Calculated properties

HSE12s gives a (110) thin film of Zr3Ti2Zn intermetallic (ca. 9 Å thick, outermost titanium exchanged for manganese) a work function of 3.52 eV. HSE06 predicts that the (110) surface of YRhGe (Pnma) (7.2 Å film) has a work function of 3.68 eV. r2SCAN predicts that the (11-20) surface of potassium sodium mercury bromide KNaHg2Br6 (R-3, #148) (slab thickness = 14.2 Å) has a mean distance to the nearest neighbour of 2.699 Å, a distance between the film's outermost nuclei of 13.93 Å and a shortest distance between two atoms of 2.482 Å. MS-B86bl gives the neutral gallium self-interstitial in barium silver gallium germanide Ba2AgGa4Ge3 (P-4m2, #115) (relative to the pure elements, supercell of 30 atoms) (remark: doubtful: it includes the strain energy of another functional's geometry) a formation energy of 1.30 eV. r2SCAN predicts that Y3PS2 (C2/m, #12) has a formation energy of -2.21 eV per atom. PET-OMat-S (machine-learned potential) gives NiCu5Al4 intermetallic (P3m1, #156) a formation energy of 0.00 eV per atom. rev-vdW-DF2 gives Al6Te5Se3 (Pm, #6) a volume of 25.5 Å³ per atom. r2SCAN gives Mo3Pt5 (Cmmm) a density of states within about 0.4 eV of the Fermi level of 1.001 states/eV per atom. PBEsol predicts that a neutral H interstitial in RuCuAl3 (I4mm) (25-atom cell) has a density of states within about 0.4 eV of the Fermi level of 0.330 states/eV per atom. HSE06 gives the scandium gallium aluminum nitride Sc4GaAl3N8 (Cm, #8) a lattice constant a of 11.38 Å, a lattice constant b of 3.348 Å and a lattice constant c of 11.38 Å. PET-OMAD-S (machine-learned potential) gives Ga2PAs (R-3m, #166) a volume of 21.6 Å³ per atom. PBEsol predicts that the (100) surface of VMo5 intermetallic (Cmmm, #65) (slab thickness = 8.8 Å) has a surface energy of 3.13 J/m².